- Bi4Au2YLa in P4mm, No. 99: PET-OMat-S (machine-learned potential) incompressibility 56 GPa